Computed values

β-Ga2O3 in C2/m, Ca on Ga's site next to interstitial Li, charge 0, on the Ga site with 6 O at 1.94 to 2.07 Å, atom: Li with 3 O at 1.74 to 1.80 Å and 3 Ga at 2.36 to 2.51 Å, part of the defect by HSE06 ΔSCF on r2SCAN geometries (remark: such values missed their lab check, which had only other elements) => core-level Li 1s binding-energy shift (relative to Li on Ga's site at charge -2) 1.53 eV
diamond-cubic Ge in Fd-3m, Ga on Ge's site next to interstitial Li, at the measured lattice, charge 0, atom: Li with 1 Ga at 2.49 Å and 9 Ge at 2.56 to 2.89 Å, part of the defect by r2SCAN ΔSCF (remark: such values missed their lab check, which had only other elements; one k-point can split like atoms by about 0.3 eV) => core-level Li 1s binding-energy shift (relative to interstitial Li at charge +1) -0.38 eV, initial-state part of the Li 1s shift (relative to interstitial Li at charge +1) -0.38 eV, final-state (screening) part of the Li 1s shift (relative to interstitial Li at charge +1) 0.00 eV